First-principles data

We ran r2SCAN+rVV10 on RuTlNaCl6 [C2] and found that its hole mass (at 9° from the normal to the bc plane) is 9.1 m_e, its hole mass (at 9° from c) is 17 m_e and its hole mass (along b) is 48 m_e.

We ran DFT-r2SCAN on V12BaS16 [Cm] and found that its hole mass (along b) is 2.8 m_e, its hole mass (at 8° from a) is 5.1 m_e and its hole mass (at 8° from the normal to the ab plane) is 21 m_e.

When Rb3BaMg2F9 [P-3m1] is calculated with DFT-r2SCAN, the hole mass (in the ab plane) is 9.1 m_e.

We ran r2SCAN+rVV10 on FrPH2 [Pmmn] and found that its hole mass (along b) is 0.37 m_e, its hole mass (along a) is 1.1 m_e and its hole mass (along c) is 34 m_e.